First-principles data

compound; symmetry; case; theory; remark; result; experimental value
MgNiFe4O8; R3m; -; r2SCAN meta-GGA; not the ground state; V/N 11 Å3/atom; -
CO2; P6222, hexagonal; at a pressure of 9 GPa; r2SCAN meta-GGA; -; "a-axis lattice constant 4.192 angstrom; cell length c 4.594 angstrom; mass density 3.136 g/cm³; mean distance to the closest neighbouring atom 1.372 angstrom; smallest first-neighbour distance of carbon 1.372 angstrom; maximum first-shell bond length around carbon 1.372 angstrom"; CO2 (solid, Pa-3) at ambient pressure: density = 1.627 g/cm³ (143 K)
ordered Hf0.5Zr0.5; P-3m1, trigonal; keeping the ZrTi lattice; GGA-PBEsol; -; "DOS within ~0.2 eV of EF 0.878 states/eV per atom; mean magnitude of the group velocity on the Fermi surface 3.498 10⁵ m/s"; -
Ge4TiSnO8; P2/m, monoclinic; keeping the Ge4HfSnO8 lattice; GGA-PBE; -; calculated minimum vertical band gap 1.111 eV; -
ordered Cd0.5Zn0.5Se0.5Te0.5; R3m, rhombohedral; (10-10) biaxial strain, ε = -2.4%; GGA-PBE; -; lowest optical phonon frequency at Γ (imaginary shown as negative) 35.55 cm-1; -
WTiO4; Cmmm; -; PET-OMAD-S (machine-learned potential); -; lowest optical phonon frequency at Γ (imaginary shown as negative) 22.50 cm-1; -
TiAg; P4/nmm, tetragonal; keeping the TiCu lattice; rSCAN; -; "DOS within ~0.2 eV of EF 0.438 states/eV per atom; mean magnitude of the group velocity on the Fermi surface 4.956 10⁵ m/s"; -
HfSnS2Se2; P3m1, trigonal; (0001) biaxial strain, ε = -3%; PET-OMat-S+D3(BJ) (machine-learned potential); -; "E_strain 20.87 meV per atom; mean biaxial stress (tension positive) -4.762 GPa"; -